DFT results

Q: What does PET-MAD give for the (001) surface of Ba3Al2Ge2 in Immm?
A: The transition-state energy for NH3 dissociation (MLIP energies and geometries) is 0.32 eV, the MLIP molecular adsorption energy of NH3 (MLIP-relaxed structures) is -0.53 eV and the NH3 dissociation final-state energy E_FS (adjacent fragments, ML potential energies and geometries) is -0.64 eV.